Calculated properties

* LuBiO3 (Pnma), (100) surface, 9.1 Å film: DFT-HSE06 average nearest-neighbor distance 2.145 angstrom, film thickness (nucleus to nucleus) 7.922 angstrom, minimum distance between any two atoms 2.106 angstrom
* Zr3Ti2Zn (P4/mmm), (110) surface, 6.4 Å film: DFT-r2SCAN average nearest-neighbor distance 2.867 angstrom, film thickness (nucleus to nucleus) 4.470 angstrom, minimum distance between any two atoms 2.820 angstrom
* In2O3 (Pbcn), (010) surface, 11.1 Å film: DFT-r2SCAN average nearest-neighbor distance 2.116 angstrom, film thickness (nucleus to nucleus) 10.52 angstrom, minimum distance between any two atoms 2.018 angstrom
* tetragonal Pd-Ni-Al compound PdNi2Al3(101) slab (No. 123), 8.3 Å film: DFT-r2SCAN average nearest-neighbor distance 2.448 angstrom, film thickness (nucleus to nucleus) 7.200 angstrom, minimum distance between any two atoms 2.350 angstrom